Simulation summary

formula; system; method; remark; shortest bond from adsorbate N to surface Ti [Å]; largest change in N-H bond length on adsorption [Å]
NH2 adsorption on the pristine TiN(111) slab with Ti termination; intact molecule, surface coverage 1.08 nm^-2; r2SCAN+rVV10; "the slab's magnetism is unchecked; the slab's magnetism is probably much exaggerated"; 2.15; 0.002